DFT results

rhombohedral Ag4SnP10 (10-11) (space group No. 160), terminated by Ag2SnP over 3 P by r2SCAN meta-GGA -> work function 4.5 eV
HfO2 (space group Pca21), Mg on Hf's site next to Ti on Hf's site by HSE06 hybrid DFT (remark: the host may rearrange around Mg_Hf–Ti_Hf(0)) -> net spin moment (charge 0) 0 μB
tetragonal PtS (001) (space group No. 84), terminated by half a plane of Pt over 2 S by r2SCAN meta-GGA -> mean surface energy 1.40 J/m², mean tensile surface stress averaged over directions 1.9 N/m
monoclinic Y2MgMnO6 (31-1) (space group No. 12), terminated by 2 O over O, from the bulk band edges by HSE06 hybrid DFT -> electron affinity 3.2 eV
beta-Sr2SiO4 (space group P21/c), Fe on Sr's site, site 4e at 0.31 0.16 0.08 by HSE06 hybrid DFT -> transition level above valence band (-1/-2) 5.92 eV, transition level below conduction band (-1/-2) 0.42 eV
orthorhombic Ni3VTe2Se2 (110) (space group No. 35), terminated by Te over Se by r2SCAN meta-GGA -> work function 5.1 eV
triclinic La4Zr3O12 (space group No. 1), interstitial Zr by r²SCAN with HSE06 band edges -> unpaired electrons (charge -2) 0.00
trigonal La2NiPd3Ga2 (0001) (space group No. 156), terminated by Pd over Ga, Pd, La and Pd and, on the other side, terminated by La over Ni by r2SCAN meta-GGA -> mean surface energy 1.12 J/m², mean tensile surface stress averaged over directions 0.6 N/m